Calculated properties

Calculations on Nb2VRu (P4/mmm, no. 123) with r²SCAN yield an absorptive part of the interband relative permittivity at 0.5 eV of 72, an absorptive part of the interband relative permittivity at 0.75 eV of 69, an absorptive part of the interband relative permittivity at 1 eV of 58, an absorptive part of the interband relative permittivity at 1.25 eV of 44, an absorptive part of the interband relative permittivity at 1.5 eV of 34 and an absorptive part of the interband relative permittivity at 2 eV of 24.
Calculations on BaP4Te2 (Pnma, no. 62) with r2SCAN+rVV10 yield a P–P nearest-neighbor distance of 2.21 Å, a NN P–Te separation of 2.47 Å and a NN Ba–P separation of 3.27 Å.
Calculations on Sc2Ni9Al (P4/mmm) with r²SCAN yield a Sc 3d PDOS at EF (states/eV/Sc atom) of 0.18, a Ni 3d PDOS at EF (states/eV/Ni atom) of 0.75 and an Al 3p PDOS at EF (states/eV/Al atom) of 0.12.
With r²SCAN, we obtain for MgTi2Ni3 (P4/mmm) a bulk modulus B of 120 GPa.
Calculations on the 121Sb Mössbauer spectrum of NbSb (Cmcm, no. 63) with r²SCAN yield a mean IS (vs. InSb) of 1.24 mm/s.
Calculations on Ti2AgAl (P4/mmm, no. 123) with r²SCAN yield a cell volume per atom of 16.6 Å3/atom.
Calculations on RaCl2·H2O (Pnma) with r²SCAN yield an O 2p electron count per atom (filled states) of 5.1, a normalized first moment of the occupied O 2p projected density of states about the VBM of -3.95 eV, a H 1s electron count per atom (filled states) of 0.4, a normalized first moment of the occupied H 1s projected density of states about the VBM of -6.64 eV, a Cl 3p electron count per atom (filled states) of 5.8 and a normalized first moment of the occupied Cl 3p projected density of states about the VBM of -0.71 eV.
With r²SCAN, we obtain for Mn3NiP2 (Pmc21) a NN Ni–P separation of 2.25 Å and a NN Mn–P separation of 2.28 Å.
Calculations on Ba2ScHfSe6 (Fm-3m, no. 225) with r2SCAN+rVV10 yield a mean Bader atomic volume of barium of 29.2 Å³, a mean Bader atomic volume of scandium of 10.0 Å³, a mean Bader atomic volume of hafnium of 12.5 Å³ and a mean Bader atomic volume of selenium of 33.4 Å³.
Calculations on Pb2AuUS5 (Cmc21, no. 36) with r2SCAN+rVV10 yield a NN Au–S separation of 2.41 Å, a NN U–S separation of 2.59 Å and a NN Pb–S separation of 2.78 Å.
With r²SCAN, we obtain for SrPt3Al5 (Cmcm, no. 63) a volume-normalized absorption cross section of a small nanosphere in water (400–700 nm) of 27 μm²/μm³ and a volume-normalized absorption cross section of a small nanosphere in water (700–1350 nm) of 4.2 μm²/μm³.
Calculations on TaCr (P63/mmc, no. 194) with r²SCAN yield a magnetic moment per atom of 0.00 μB/atom.